Computed values

Formula	Symmetry	System	Functional	Result
monoclinic Nb₂Se₆Ta	C2/m	2D sheet, 2 layers	PBE+D3(BJ)	cleavage energy 0.65 J/m^2
ZrOs2	P63/mmc	W substituting for Zr, 1 in 12	PBEsol	substitution energy E_sub 2.23 eV